Calculated properties

At the r²SCAN level, a (0001) slab of Ru₅Os₃PdPt in R3̄m (remark: on (0001), next to Pd) shows an E_a(H₂* dissociation, r2SCAN) of 0.04 eV, an adsorption energy ΔE_ads of H₂ dissociated into neighboring fragments, calculated with r2SCAN of -1.02 eV and a transition-state (TS) energy for H₂ splitting at the r2SCAN level of -0.22 eV.
At the r²SCAN level, a (0001) slab of Ba₅W₄O₁₅ in R3̄m (remark: on (0001), next to O and W) shows an E_a(H₂* dissociation, r2SCAN) of 2.31 eV, a DFT-r2SCAN reaction barrier for H₂ dissociation starting from the free molecule and clean surface of 2.25 eV, an adsorption energy ΔE_ads of H₂ dissociated into neighboring fragments, calculated with r2SCAN of 1.71 eV and a transition-state (TS) energy for H₂ splitting at the r2SCAN level of 2.25 eV.